Calculated properties

Compound	Case	Theory	Remark	Calculated Γ-point band gap (70-atom sheet supercell) [eV]
single Si atom on suspended single-layer h-BN containing a double vacancy	at the energetically deepest site	HSE06-D3(BJ) on r2SCAN+rVV10 geometries	bonds of the sheet break open	3.36